Simulation summary

* 3C-SiC [F-43m], -2% biaxial strain in the (111) plane: CHGNet 0.3.0 (machine-learned potential) strain energy per atom 8.924 meV/atom, ⟨σ∥⟩ (tension positive) -7.788 GPa